DFT results

compound, space group, theory, remark, result
BaCuTeF, #129, HSE06 hybrid DFT, -, magnetic moment per atom 0.00 μB/atom
cristobalite-type BPO4, I-4, r²SCAN0, without LO-TO splitting, highest optical phonon frequency at Γ 1175 cm^-1